Simulation summary

InAlN2 [P-6m2]; r2SCAN meta-GGA; electron effective mass: 0.16 m_e
Ga₂InSb₃ [No. 44]; mBJ; electron effective mass: 0.03 m_e
Ag5Ti2F13 [C2/m]; DFT (PBEsol) (remark: doubtful); electron effective mass: 0.92 m_e
MoWS₂Te₂, two-dimensional (2D) nanosheet, in-plane εxx = εyy = +1%; r2SCAN meta-GGA; electron effective mass: 0.43 m_e
Bi₂Te₂Se, two-dimensional (2D) nanosheet, in-plane εxx = εyy = +2%; PBE+D3(BJ); electron effective mass: 0.09 m_e
SnZrPb₂O₆ [No. 99]; DFT-LDA; electron effective mass: 0.41 m_e
NaBiS2 [R-3m], +1.6% biaxial strain in the (0001) plane, other dimensions held; DFT-LDA; electron effective mass: 0.22 m_e
AlInYN₃ [No. 12]; vdW-DF2; electron effective mass: 0.13 m_e
zinc-blende aluminum monophosphide, +1.6% equibiaxial strain in (001); DFT (PBE); electron effective mass: 0.35 m_e
HfGeTe₄ [No. 36]; r2SCAN meta-GGA; electron effective mass: 0.36 m_e
GaInY₂O₆ [No. 187]; r2SCAN meta-GGA; electron effective mass: 0.41 m_e
Ga3Al3As5Sb [Cm]; r2SCAN meta-GGA; electron effective mass: 0.12 m_e